Calculated properties

Within r²SCAN+rVV10, Cs2AgAuCl6 (C2/m) is found to have a net spin moment of 0.00 μ_B/atom. Within r2SCAN, GdOsB4 (Pbam) (remark: the magnetic order is undecided) is found to have a net spin moment of 0.00 μ_B/atom. CeReC2 (Pnma) was studied in r2SCAN, where its net spin moment equals 0.00 μ_B/atom. RbPbI3 (Pnma) was studied in r²SCAN+rVV10, where its net spin moment equals 0.00 μ_B/atom. CuTcO4 (R3) was studied in r2SCAN, where its net spin moment equals 0.00 μ_B/atom. Within r²SCAN+rVV10, Ba2YAlSe5 (P-1) is found to have a net spin moment of 0.00 μ_B/atom. Within r2SCAN, ZrCo3B2 (P6/mmm) is found to have a net spin moment of 0.00 μ_B/atom. Mn4WS8 (Cm) was studied in r2SCAN (remark: the magnetic order is undecided), where its net spin moment equals 0.00 μ_B/atom. NbReO6 (R3) was studied in r²SCAN+U, where its net spin moment equals 0.00 μ_B/atom. Na2HfTeO6 (R-3) was studied in r²SCAN+rVV10, where its net spin moment equals 0.00 μ_B/atom. Within r2SCAN, PbZr2O6 (P2_1/c) is found to have a net spin moment of 0.00 μ_B/atom. Within PBE, LiNiRhF6 (P4_2nm) is found to have a net spin moment of 0.00 μ_B/atom. BaHgAsF (P4/nmm) was studied in r2SCAN, where its net spin moment equals 0.00 μ_B/atom. Within r²SCAN+D4, SbBr2F (Cm) is found to have a net spin moment of 0.00 μ_B/atom. Ti3Co5Al3 (Imm2) was studied in PBE, where its net spin moment equals 0.00 μ_B/atom. Within r2SCAN, U9C3P2S4 (P-3m1) (remark: the magnetic order is undecided) is found to have a net spin moment of 0.71 μ_B/atom. Within r2SCAN, BaNiPdP2 (P4/nmm) is found to have a net spin moment of 0.00 μ_B/atom. Within r²SCAN+U, Cs2NaFeF6 (P-3m1) (remark: the magnetic order is undecided) is found to have a net spin moment of 0.50 μ_B/atom. Ti2CdN (P6_3/mmc) was studied in r2SCAN, where its net spin moment equals 0.00 μ_B/atom. KMgMoF6 (Pmma) was studied in r2SCAN, where its net spin moment equals 0.00 μ_B/atom. Y2NiGe2 (Immm) was studied in PBEsol, where its net spin moment equals 0.00 μ_B/atom. lithium monoboride (P6_3/mmc) was studied in PBE, where its net spin moment equals 0.00 μ_B/atom. Within HSE06+D3, matlockite-type SrClF (P4/nmm) is found to have a net spin moment of 0.00 μ_B/atom. Within r2SCAN, Lu3O4I (R-3m) is found to have a net spin moment of 0.00 μ_B/atom.